formula, space group, system, theory, remark, result
ordered ZrPtSe2.5Te1.5, "Pm, No. 6", "under uniaxial strain of +1.6% in the [100] direction, other dimensions fixed", rev-vdW-DF2, -, "near-Fermi-level density of states (DOS, window half-width ≈ 0.4 eV) 0.285 states/eV per atom; energy difference ΔE with respect to the unstrained lattice 1.721 meV atom⁻¹; σ (uniaxial, tension positive) 1.423 GPa"
Ca3Sb2P, "P-62m, No. 189", -, DFT (r2SCAN), doubtful, "near-Fermi-level density of states (DOS, window half-width ≈ 0.4 eV) 0.102 states/eV per atom"
Nb3Co8Zn intermetallic, "P3m1, No. 156", -, hybrid DFT (HSE06), -, "near-Fermi-level density of states (DOS, window half-width ≈ 0.4 eV) 0.429 states/eV per atom; spin polarization near the Fermi level -10.38 %; largest atomic spin magnetic moment 2.174 Bohr magnetons"
α-Ti3C2Si, -, (10-10) in-plane biaxial strain of +3%, BLYP, -, "near-Fermi-level density of states (DOS, window half-width ≈ 0.4 eV) 0.352 states/eV per atom"
In3Ga3PSb5, "Pmm2, No. 25", (001) in-plane biaxial strain of -3.6%, TM, -, "near-Fermi-level density of states (DOS, window half-width ≈ 0.4 eV) 0.356 states/eV per atom"
hafnium vanadium platinum selenide (HfVPt2Se8), "P2/m, No. 10", NM calculation, DFT (LDA), -, "near-Fermi-level density of states (DOS, window half-width ≈ 0.4 eV) 0.508 states/eV per atom"
Ga2AlNAs2, P3m1, -, r²SCAN+D4, -, "near-Fermi-level density of states (DOS, window half-width ≈ 0.4 eV) 0.079 states/eV per atom"
Nb4CoPt3Al4 intermetallic, "Pm, No. 6", "ε_[010] = -2.4%, uniaxial", DFT (r2SCAN), -, "near-Fermi-level density of states (DOS, window half-width ≈ 0.4 eV) 0.541 states/eV per atom; energy difference ΔE with respect to the unstrained lattice 2.387 meV atom⁻¹; σ (uniaxial, tension positive) -1.984 GPa"
tin niobium platinum selenide (SnNbPt2Se8), "P2/m, No. 10", -, DFT (PBEsol), -, "near-Fermi-level density of states (DOS, window half-width ≈ 0.4 eV) 0.313 states/eV per atom"
MgLaYAl intermetallic, "F-43m, No. 216", -, revTPSS, -, "near-Fermi-level density of states (DOS, window half-width ≈ 0.4 eV) 0.725 states/eV per atom"
uranium iridium silicide (UIrSi), "Pnma, No. 62", -, EV93, -, "near-Fermi-level density of states (DOS, window half-width ≈ 0.4 eV) 1.484 states/eV per atom; spin polarization near the Fermi level 49.98 %; largest atomic spin magnetic moment 1.388 Bohr magnetons"
In3Al3P5Sb, "P3m1, No. 156", (10-10) in-plane biaxial strain of +3%, DFT (PBEsol), -, "near-Fermi-level density of states (DOS, window half-width ≈ 0.4 eV) 0.123 states/eV per atom; energy difference ΔE with respect to the unstrained lattice 15.80 meV atom⁻¹; average of the two in-plane principal stresses (tension taken as positive) 3.445 GPa"